Simulation summary

compound, space group, system, functional, remark, result
β-phase Si₃N₄(0001) with surface group densities of 6.0 nm⁻² (NH₂) and 6.0 nm⁻² (NH), -, "reaction N-MoF5* + NH3 → N-MoF4(NH2)* + HF (co-reactant's ligand exchange; following N-H* + MoF6 → N-MoF5* + HF; the grafted Mo is bonded to one N of the surface; one surface proton has also moved), A = 1.50 nm² per surface cell", ωB97M-V//r2SCAN+rVV10, r2SCAN+rVV10 missed its lab check on barriers; the saddle may be that of another motion, activation barrier from the adsorbed state 0.78 eV; transition-state energy relative to the separated reactants 0.21 eV; ΔE‡_rev (adsorbed products) 0.17 eV; effective energy barrier including the desorption step (largest climb from any state to any later state) 1.11 eV
Si, -, "Znᵢ defect, net magnetization 0 μB (q = +2), 1 μB (q = +1)", DD-r2SCAN, such values missed their lab check, "Eem for electron capture at q = +2 (vertical, if radiative) 0.88 eV; vertical photoionization energy for electron emission from charge state +1 0.90 eV; vertical emission energy for recombination of a valence band hole with the defect in charge state +1 0.24 eV; vertical optical ionization energy, hole to the valence band, initial charge state +2 0.27 eV"
the reaction CH3N(CH)CH2* → CH3NCH2* + CH* on Al-terminated RuAl(100), -, -, RPBE//rev-vdW-DF2, -, forward activation barrier from the adsorbed reactant 0.96 eV
α-quartz SiO2, P3221, "Cu on Si's site, charge 0, spin 3/2, about C2 symmetry, nucleus: O with 2 Si at 1.61 to 1.62 Å, 4.23 Å from the atom with the most spin, mean of 2 alike", DD-PBE0 on HSE06 geometries, -, isotropic hyperfine interaction with the oxygen-17 nucleus -0.60 MHz; anisotropic part b of the ¹⁷O hyperfine interaction (A∥ = a_iso + 2b) -1.71 MHz; electric quadrupole interaction constant eQV_zz/h of O-17 -5.35 MHz; Voronoi spin population of the atom 0.025 electrons
amorphous InGaZnO₄ cooled from the melt at 270 K/ps, -, "O atom (bonded to 2 In, 1 Ga and 1 Zn; 3.71 Å from the defect) at interstitial H (charge +1; as a hydroxyl; nearest metals Zn at 2.6 Å, In at 2.6 Å, In at 2.7 Å, Ga at 3.4 Å and Ga at 3.4 Å)", LAK on r2SCAN geometries, such values missed their lab check; a learned potential made the glass, ¹⁷O QCC (C_Q) 3.01 MHz
non-crystalline HfO₂, -, "reaction Hf-O + H2O → Hf-OH + H-O of one molecule with one Hf-O bond, at one representative 2.2 Å Hf–O bond, attacked Hf coordinated by 6 O, leaving O by 4 Hf at 99°, 102° and 105° to that bond", rev-vdW-DF2 on r2SCAN+rVV10 geometries, the same calculation in r2SCAN+rVV10 missed its lab check on reaction energies; a learned potential made the glass; other bonds change too; the search is unsure in glasses with a metal; the attacked bond doesn't fully break, ΔEr with respect to the isolated gas molecule and the empty glass host (exothermic if < 0) 1.14 eV
3C-SiC, F-43m, "interstitial Cl, charge +1, no free-carrier scattering, 1e20 defects/cm³", HSE06 (partly with r2SCAN force constants) + T-matrix and Boltzmann transport, "the same calculation in r2SCAN missed its lab check on dopants that give free carriers; the defect's scattering is probably a little low; may not be converged in the phonon mesh; from a small supercell, whose images affect the defect strongly", lattice thermal conductivity κL at 300 K with the defect modeled as a massless force-constant perturbation 324 W m-1 K-1
adsorbed CH₄ on Ir(111) with preadsorbed CH₃C at 5.8 per nm², -, in-plane cell area 1.03 nm², rev-vdW-DF2, -, Bader charge on the adsorbate (net) -0.02 e; change in work function due to adsorption 0.03 eV; highest-frequency harmonic mode of the adsorbate 3047 cm⁻¹
Al₅W, "P6₃22, hexagonal", "exchange of a host Al atom with a neighboring Al vacancy, 2b-to-6g migration on the aluminum sublattice over 2.75 Å, displacement (0.34, 0.34, 0.25) in units of the lattice vectors", r2SCAN, not checked against measurements, energy barrier Eb 0.86 eV; energy barrier for the reverse jump 0.62 eV
β-Ga2O3, C2/m, "Fe on Ga's site next to interstitial H, charge +1, spin 5/2, on the Ga site with 6 O at a mean 2.00 Å, about Cs symmetry, nucleus: Ga with 4 O at 1.83 to 1.85 Å, 3.31 Å from the atom with the most spin, mean of 2 alike", HSE06, -, CQ(⁶⁹Ga) 14.9 MHz; electric field gradient asymmetry parameter 0.46; Voronoi spin population of the atom 0.006 electrons; spin-up minus spin-down s occupation in the atom's PAW sphere 0.002 electrons; site-projected net spin of p character (PAW sphere) 0.003 electrons; d-orbital spin population in the atom's PAW sphere 0.003 electrons
polar orthorhombic (Pca21) Hf₀.₅Zr₀.₅O₂ with Sn on 18.8% of the cation sites, -, "σ = 0, single SQS configuration, Hf₁₃Zr₁₃Sn₆O₆₄", PBEsol, "not checked against measurements; uncertain, as one strain is very soft", "isotropic aggregate bulk modulus, (KV + KR)/2 155 GPa; Hill shear modulus, GH 94 GPa"
Li₃Zn₂Sn₄, "P6₃/mmc, hexagonal", r²SCAN geometry, HSE06, -, average Fermi velocity 7.34 ×10⁵ m/s
fragmentation of LuI into lutetium and iodine atoms in the vapor phase, -, -, ωB97M-V//ωB97X-D3(BJ), "not checked against measurements; includes a large, rough spin-orbit shift; an atom's spin-orbit lowering may be too small", BDE(0 K) 3.93 eV
bare NiAl(110), -, "C atom (bonded to N and 2 C; 3.8 Å above the adsorbate-free surface's top heavy atom) of intact adsorbed benzotriazole, coverage 1.08 per nm²", r2SCAN+rVV10, -, d_C-N 1.37 angstrom; length of the shortest carbon–carbon bond 1.39 angstrom; longest C-C bond distance 1.41 angstrom
cassiterite (SnO₂), -, "migration of the Ti_Sn–V_Sn pair, path: the lowest for long-range travel along one line, charge -4", PBEsol, not checked against measurements, "diffusion barrier 3.03 eV; migration volume (positive if pressure raises the barrier) -0.2 Å3; strain derivative of the migration barrier for biaxial strain in the (001) plane (tensile positive) -37 meV/%; lower limit over orientations of the slope of hopping barrier versus tensile strain, uniaxial loading along [100] -95 meV/%; (∂Em/∂ε)_max over orientations, uniaxial stress along [100], tension positive 81 meV/%"
single Mg adatom on substrate-free graphene with a Stone-Wales defect, -, "initial adsorption site, periodic layer of 72 atoms per supercell", r2SCAN+rVV10, -, vacuum level on the atom's side minus Fermi level 4.02 eV